DFT results

Compound, Symmetry, Case, Theory, Remark, Substitutional energy [eV]
Si8CGe7, "Pm, #6", "Sn_Si center (site 3 of 8), site fraction 1/16", HSE06, -, 0.92
Zr8C5N3, "R-3m, #166", "B_C center (site 2 of 3), site fraction 1/10", r²SCAN+SOC, -, 1.03
1T-TiS2, -, "Zn_Ti center, site fraction 1/9", SevenNet-0 (machine-learned potential), doubtful: it includes the strain energy of another functional's geometry, 3.73
Zn3Cd3S2Se4, "Cm, #8", "Al_Zn center (site 2 of 3), site fraction 1/9", r²SCAN, -, 0.84
Ni4Hf3Ge2Si2, "C2/m, #12", "Ga_Si center, site fraction 1/6", r²SCAN, -, 0.82
TaS2H, "R3m, #160", "P_S center (site 1 of 2), site fraction 1/14", mBEEF, doubtful: it includes the strain energy of another functional's geometry, 2.60
Ga3PdPt4La2, "C222, #21", "Sn_Ga center (8-fold site), site fraction 1/9", PET-OMAD-S (machine-learned potential), -, -0.15
CdSrCs2As2, "P-4m2, #115", "P_As center, site fraction 1/16", r²SCAN, -, 0.30
D019 Ir3Mo, -, "Sr_Mo center, site fraction 1/6", rMS-RPBEl, -, 4.02
benitoite-type BaSi4O9, -, "Ga_Si center (6-fold site), site fraction 1/8", LDA, -, 5.14
moncheite (PtTe2), -, "Ru_Pt center, site fraction 1/9", PBEsol, -, 0.50
Mo3V3Si2, "R32, #155", "Al_Si center, site fraction 1/8", LDA, doubtful: it includes the strain energy of another functional's geometry, 0.94
AgLuFr2Br6, "I4/mmm, #139", "Cl_Br center, site fraction 1/18", r²SCAN, -, -0.38
Al2AuZr, "P4/mmm, #123", "Pt_Au center, site fraction 1/8", PBEsol, -, -0.79
Y2Pd5Si2, P4/mmm, "Sn substituting for Si, 1 in 8", N12, doubtful: it includes the strain energy of another functional's geometry, 1.31
TiSnS4, Pnc2, "Al substituting for Sn, 1 in 4", PET-MAD-S 1.6 (machine-learned potential), -, -1.48
Ga4HgSb4Te, "R3m, #160", "Bi_Sb center (site 3 of 4), site fraction 1/16", optPBE-vdW, doubtful: it includes the strain energy of another functional's geometry, 0.35
Cu2ZnSiSe2Te2, C2, "B substituting for Si, 1 in 4", MACE-MPA-0 (machine-learned potential), -, 1.03
B2 AlIr, -, "Li_Ir center, site fraction 1/16", HSE06, -, 1.02
sillimanite (Al2SiO5), -, "Fe_Al center (6-fold site), site fraction 1/8", HSE06, -, 3.78
phi-In2Ag, -, "Al_Ag center, site fraction 1/8", r²SCAN, -, 0.24
Na2K2SSe, "P4mm, #99", "As_S center, site fraction 1/4", r²SCAN, -, 3.14
Al4In3P6As, "Cm, #8", "B_Al center (site 3 of 4), site fraction 1/12", HSE06, -, 2.24
Ru5Pt, P-62m, "Cu substituting for Ru (next to 3 Pt and 9 Ru), 1 in 30", SevenNet-l3i5 (machine-learned potential), -, 0.66